Simulation summary

silver telluride (space group R3) / PBE / theoretical band gap: 2.3 eV; vs experimental value: Ag2Te (P21/c): band gap = 0.02 eV
LiTl3Br6 (space group P-3m1) / HSE06 / theoretical band gap: 2.1 eV